Calculations on Mo4Nb2TaTi (R-3m) (at the lattice parameters of TiTaW2Mo4) with WC yield a density of states within about 0.2 eV of the Fermi level of 0.873 states/eV per atom.

With AM05, we obtain for MnP-type NiSi (uniaxial strain ∥ [001]: -3%) a density of states within about 0.2 eV of the Fermi level of 0.222 states/eV per atom, an energy relative to the unstrained cell of 4.595 meV/atom and a uniaxial stress, positive in tension of -4.064 GPa.

With LDA, we obtain for In3LiBa (I-4m2) a density of states within about 0.2 eV of the Fermi level of 0.426 states/eV per atom.

Calculations on Ag2K (Imma) with SOGGA yield a density of states within about 0.2 eV of the Fermi level of 0.335 states/eV per atom.

Calculations on AuPt2 (P-3m1) with HSE12 yield a density of states within about 0.2 eV of the Fermi level of 0.757 states/eV per atom and a mean Fermi velocity of 6.238 10⁵ m/s.

With LDA, we obtain for ZnNiPtHf (F-43m) (+2% (111) biaxial strain, out-of-plane dimension fixed) a density of states within about 0.2 eV of the Fermi level of 0.572 states/eV per atom, a mean Fermi velocity of 5.062 10⁵ m/s, an energy relative to the unstrained cell of 14.86 meV/atom and a mean in-plane stress, positive in tension of 7.880 GPa.

Calculations on NaLiSe2 (P-6m2) with TPSS yield a density of states within about 0.2 eV of the Fermi level of 0.247 states/eV per atom and a mean Fermi velocity of 3.264 10⁵ m/s.

With GGA-PBEsol, we obtain for MnFe2Rh (I4/mmm) (remark: doubtful: the run may have ended in a false, metastable or unconverged electronic or spin state) a density of states within about 0.2 eV of the Fermi level of 1.477 states/eV per atom, a mean Fermi velocity of 3.330 10⁵ m/s and a largest spin moment on one atom of 0.000 μB.

With GGA-PBEsol, we obtain for Zr4Ti (R-3m) a density of states within about 0.2 eV of the Fermi level of 1.855 states/eV per atom, an elastic constant C11 of 121.5 GPa, an elastic constant C12 of 87.35 GPa, an elastic constant C13 of 77.82 GPa, an elastic constant C33 of 131.9 GPa and an elastic constant C44 of 6.54 GPa.

Calculations on GaRhCa2N (P4/mmm) with GGA-PBEsol yield a density of states within about 0.2 eV of the Fermi level of 0.514 states/eV per atom, a shear modulus (Hill average) of 44.03 GPa, a Young's modulus (Hill average) of 112.0 GPa, an elastic constant C11 of 136.2 GPa, an elastic constant C12 of 11.08 GPa and an elastic constant C13 of 54.52 GPa.

Calculations on HfCuAg (I4mm) with r²SCAN yield a density of states within about 0.2 eV of the Fermi level of 0.548 states/eV per atom, a mean Fermi velocity of 2.730 10⁵ m/s, a Drude plasma energy (mean over directions) of 3.086 eV, a Drude plasma energy (in the basal plane) of 3.344 eV, a Drude plasma energy (along c) of 2.490 eV and a resistivity times mean free path, ρλ (mean over directions) of 19.55 10⁻¹⁶ Ω m².

Calculations on RuNb5 (P4/mmm) (uniaxial strain ∥ [100]: -0.8%) with GGA-PBEsol yield a density of states within about 0.2 eV of the Fermi level of 0.770 states/eV per atom, an energy relative to the unstrained cell of 0.676 meV/atom and a uniaxial stress, positive in tension of -1.547 GPa.